Compound	Case	Theory	Remark	Result
clean (0001) face of α-phase Al2O3	band of the symmetric Mo-F stretch of F bonded to Mo (mixed with the Al-O stretch of O bonded to three Al and Mo; one mode per cell) at the reacting site after the step MoF6 → MoF5* + F*, cell area 1.4 nm²	rev-vdW-DF2	the product may have lower forms	mean internuclear distance r of the bonds taking part in the stretch 1.858 angstrom
Ir(111) (clean)	band of the Ir-H stretch of IrH bonded to 9 Ir (one mode per cell) at the reacting site before the step C5H5* + H* → CpH (earlier: CpH dissociates at a bond to H), cell area 1.0 nm²	PBEsol	-	mean internuclear distance r of the bonds taking part in the stretch 1.600 angstrom
Ru(0001) (clean)	band of the symmetric N-C stretch of CH3 bonded to N (5 modes per cell) at the reacting site after the step Ta(NMe2)5 → Ta(NMe2)4* + NMe2*, cell area 1.0 nm²	r2SCAN+rVV10	the product may have lower forms	mean internuclear distance r of the bonds taking part in the stretch 1.459 angstrom; axial component of the bond's Cartesian interatomic force constant 18.5 eV/Å²
W(110) (clean)	band of the C-C stretch of CH bonded to two C and W (mixed with the bend of CH bonded to two C and two W; bend of CH bonded to two C and W; the highest in wavenumber of 3 such; one mode per cell) at the reacting site after the step aniline → NHPh* + H* (aniline dissociates at a bond to H), cell area 1.1 nm²	r2SCAN+rVV10	the product may have lower forms	mean internuclear distance r of the bonds taking part in the stretch 1.439 angstrom; axial component of the bond's Cartesian interatomic force constant 25.1 eV/Å²; fraction of the band's vibrational character from the assigned motion 53 %
otherwise H-terminated Si(110)	band of the Ge-C stretch of CH3 bonded to Ge (one mode per cell) at the reacting site before the step CH3* + H* → CH4(g) (at two bonded surface atoms (Ge-CH3 and Ge-H)), cell area 1.3 nm²	rev-vdW-DF2	-	mean internuclear distance r of the bonds taking part in the stretch 1.994 angstrom
hydroxylated hexagonal La2O3(0001) with 10.0 × 10¹⁴ OH per cm²	band of the antisymmetric La-O stretch of O bonded to Hf and three La (one mode per cell) at the reacting site after the step O-H* + O-HfCl3* → (O)2HfCl2* + HCl (earlier: HfCl4 binds at O-H and loses Cl as HCl), cell area 1.2 nm²	PBEsol	one of several forms of this termination; the product may have lower forms	mean internuclear distance r of the bonds taking part in the stretch 2.438 angstrom
alpha-quartz SiO2(10-10) carrying 7.6 vicinal silanols per square nanometre	band of the antisymmetric C-H stretch of CH3 bonded to Si (6 modes per cell) at the reacting site after the step O-H* + SiMe3(NMe2) → O-SiMe3* + HNMe2, cell area 1.3 nm²	r2SCAN+rVV10	the product may have lower forms	mean internuclear distance r of the bonds taking part in the stretch 1.093 angstrom; axial component of the bond's Cartesian interatomic force constant 30.3 eV/Å²
hydroxylated m-HfO2(-111) surface (OH coverage: 2.3 nm⁻² terminal, 2.3 nm⁻² bridging)	band of the antisymmetric Hf-O stretch of O bonded to three Hf and Ru (the higher in wavenumber of 2 such; one mode per cell) at the reacting site after the step O-H* + RuCp2 → O-Ru(C5H5)* + CpH, cell area 1.3 nm²	rev-vdW-DF2	the product may have lower forms	mean internuclear distance r of the bonds taking part in the stretch 2.138 angstrom
otherwise H-passivated (11-20) surface of 4H-SiC	band of the Si-H stretch of SiH bonded to three C (the higher in wavenumber of 2 such; 2 modes per cell) beside the reacting site before the step SiH4(g) → SiH3* + H* (at two bonded surface atoms (bare Si and bare C)), cell area 1.1 nm²	r2SCAN+rVV10	-	mean internuclear distance r of the bonds taking part in the stretch 1.485 angstrom; axial component of the bond's Cartesian interatomic force constant 16.2 eV/Å²
Ge(001)-2×1 surface without adsorbates	band of the Ge-Si stretch of SiH2 bonded to C and Ge (one mode per cell) at the reacting site after the step SiH3CH3(g) → SiH2CH3* + H* (at the two atoms of one dimer (bare Ge and bare Ge)), cell area 2.6 nm²	r2SCAN+rVV10	the product may have lower forms	mean internuclear distance r of the bonds taking part in the stretch 2.378 angstrom; axial component of the bond's Cartesian interatomic force constant 8.5 eV/Å²
β-Si3N4(0001) with 6.0 NH2 and 6.0 NH per nm²	band of the symmetric N-H stretch of weakly hydrogen-bonded NH2 bonded to Si (3 modes per cell) at the reacting site before the step N-H* + RuCp2 → N-Ru(C5H5)* + CpH, 1.5 nm² cell	r2SCAN+rVV10	-	mean internuclear distance r of the bonds taking part in the stretch 1.011 angstrom; axial component of the bond's Cartesian interatomic force constant 41.8 eV/Å²; H-bond contact distance between H and N 2.24 angstrom
OH-terminated amorphous InGaZnO4 (6.9 OH nm⁻²)	band of the Ga-O stretch of OH bonded to Ga and Ti (one mode per cell) at the reacting site after the step O-H* + TiCl4 → O-TiCl3* + HCl, cell area 1.2 nm²	r2SCAN+rVV10	one small patch, and a learned potential made the glass; the product may have lower forms	mean internuclear distance r of the bonds taking part in the stretch 1.945 angstrom; axial component of the bond's Cartesian interatomic force constant 7.4 eV/Å²; fraction of the band's vibrational character from the assigned motion 70 %